{"formula": "(100)-oriented tetragonal SrIr₂Ge₂ surface", "sg": "I4/mmm", "case": "film 6.3 angstroms in thickness", "xc": "DFT (r2SCAN)", "remark": "doubtful", "average DOS within approximately ±0.2 eV of the Fermi level [states/eV per atom]": 0.475}
{"formula": "trigonal IrPt₂", "sg": "P3̄m1", "xc": "r2SCAN+SOC", "calculated band gap [eV]": 0.00}
{"formula": "(110)-oriented tetragonal CuGeP₂ surface", "sg": "I4̄2d", "case": "film 5.6 angstroms in thickness", "xc": "DFT (r2SCAN)", "average DOS within approximately ±0.2 eV of the Fermi level [states/eV per atom]": 0.638}
{"formula": "tetragonal Pd₂AuIn", "sg": "P4/mmm", "case": "Cd on the Au site, substituted fraction x = 1/8", "xc": "hybrid DFT (HSE06)", "average DOS within approximately ±0.4 eV of the Fermi level [states/eV per atom]": 0.193}